According to DFT-r2SCAN, Cs4H4TeSSe2 (Cm) has a V/N of 35 Å³ per atom.
According to DFT-PBEsol, AgNi2Ge (P4/mmm) has a formation enthalpy of 0.0 eV atom⁻¹.
At the DFT-HSE06 level, AgLiB2S4 (I-4) shows a unit-cell parameter a of 5.415 Å, a c-axis length of 8.428 Å, a mass density of 3.557 g/cm3 and an average nearest-neighbor distance of 2.077 Å.
At the DFT-r2SCAN level, B2PSb (R3m) ((11-20) biaxial strain, ε = +4.5%) shows a V/N of 16 Å³ per atom.
According to DFT-r2SCAN, AgCd2AlSe4 (I-42m) (remark: doubtful) has a mh* (harmonic average over directions) of 0.456 m_e.
At the DFT (LDA) level, GaZn2LaGe (Imm2) shows a formation enthalpy of -0.5 eV atom⁻¹.
At the DFT-PBEsol level, ScNbO4 (C2/m) shows a K0 of 164 GPa.
At the HSE12 level, SnGe5Pb2 (R3m) shows a calculated band gap of 0.0 eV.
At the DFT-HSE06 level, Nb2TaZrGe2 (P4mm) shows a calculated band gap of 0.0 eV.
At the N12 level, RhTeS2 (C2/m) shows a polycrystalline shear wave velocity of 1.562 km s⁻¹ and a Debye temperature from elastic constants of 193.1 K.
According to DFT-HSE06, AgCd2InS4 (I-42m) (-3% biaxial strain in the (001) plane) has a V/N of 25 Å³ per atom.
At the vdW-DF-cx level, SnGaAg2Sr (I4mm) (fixed SrAg2GaGe cell) shows an average DOS within approximately ±0.2 eV of the Fermi level of 0.388 states/eV per atom.
At the DFT-HSE06 level, AlSiSe (R-3m) shows a calculated minimum direct energy gap of 2.314 eV.
At the DFT-PBEsol level, Be4RbAs3 (P4/mmm) shows a calculated band gap of 0.4 eV.
According to PET-OMAD-S (machine-learned potential), In2Al3AsBi4 (R3m) has a formation enthalpy of 0.1 eV atom⁻¹.
According to DFT (LDA), CaTiN2 (I-42d) (on the lattice of CaSnN2) has a calculated band gap of 2.2 eV.